Calculated properties

HSE gives InAsO$_3$ [R3m] a calculated minimum direct band gap of 4.97 eV.
HSE gives Mg$_4$ZnO$_5$ [C2/m] a calculated minimum direct band gap of 5.76 eV.
HSE predicts that CaHgSn$_2$As$_4$ [I$\bar{4}$] has a calculated minimum direct band gap of 0.42 eV.
HSE gives KLi$_2$Sb [Pmmn] a calculated minimum direct band gap of 1.54 eV and a calculated E$_g$ (with SOC) of 1.48 eV.
HSE predicts that ZrSnO4 [P2/c] has a calculated minimum direct band gap of 5.41 eV.
HSE gives SiSe [Cmc21] a calculated minimum direct band gap of 1.13 eV and a calculated E$_g$ (with SOC) of 1.01 eV.
HSE gives double perovskite Ca$_2$ScNbO$_6$ a calculated minimum direct band gap of 4.91 eV.
HSE gives CdGaAlSe$_4$ [I$\bar{4}$] a calculated minimum direct band gap of 2.67 eV.